DFT results

amorphous Ga-Zn-O with Ga:Zn = 1:5, Zn atom (bonded to 4 O; 2.99 Å from the defect) at an O vacancy holding one H (charge +1; as H on metal; the missing O was bonded to 2 Ga and 1 Zn; nearest metals Ga at 1.7 Å, Zn at 2.0 Å, Ga at 2.9 Å, Zn at 3.1 Å and Ga at 3.4 Å)
functional: r²SCAN
remark: such values missed their lab check; a learned potential made the glass
⁶⁷Zn C_Q: 47.0 MHz
asymmetry parameter of the nuclear quadrupole interaction: 0.38